Calculated properties

Formula  Space group  Method  Calculated band gap [eV]
triclinic Cr6LaLu3O24  P-1, No. 2  DFT-HSE06  3.4